[DFT (r2SCAN)] W0.5Mo0.5C in P-6m2, random alloy: mean nearest neighbour distances (W–C) = 2.19 Å, mean nearest neighbour distances (Mo–C) = 2.20 Å
[r2SCAN+U] CaSc0.75V1.25O4 in P21/c, substitutionally disordered alloy: mean nearest neighbour distances (V–O) = 2.05 Å, mean nearest neighbour distances (Sc–O) = 2.11 Å
[r2SCAN with HSE06 band edges] La2Se3O9 in Pnma, Hf replacing La (Hf(La)), defect formation energy minimized over growth conditions: formation energy with Fermi level in mid gap = 2.05 eV
[DFT (r2SCAN)] Ta3LuO9 in P21/m, (10-2) face, 2 O termination above 2 O and O: surface energy = 0.9 J/m²
[r2SCAN+rVV10] CaSr2I6 in C2/m: volume = 44 Å³ per atom
[DFT (r2SCAN)] 2H-CuInO2 in P63/mmc, self-trapped electron (remark: no self-trapped carrier was found): trapping energy = 0.00 eV
[r2SCAN with HSE06 band edges] SnGaBaH in P3m1, Ba vacancy defect (Vac(Ba)), reservoirs: phases into which the host would decompose: formation energy with Fermi level at valence band top (charge +2) = 3.74 eV, formation energy with Fermi level at valence band top (charge +1) = 3.29 eV, formation energy with Fermi level at valence band top (charge 0) = 2.82 eV, formation energy with Fermi level at valence band top (charge -2) = 3.08 eV
[hybrid DFT (HSE06)] UNa4O5 in I4/m, (001) face, UNa4O5 termination above UNa4O5, from the bulk band edges: ionization energy = 5.1 eV